With r2SCAN, we obtain for the (0 1 0) face of CuAl [Pnma] (top layer CuAl, then CuAl) an outer atoms move out from slab middle (Cu) of 0.03 Å and an outer atoms move out from slab middle (Al) of 0.06 Å.

Calculations on a neutral oxygen vacancy (V_O) in Ca2Hf7O16 [R-3] (site 6c at 0 0 0.43, O-rich) with r2SCAN yield a unrelaxed formation energy of 6.51 eV and a change of net moment of 0.0 μB.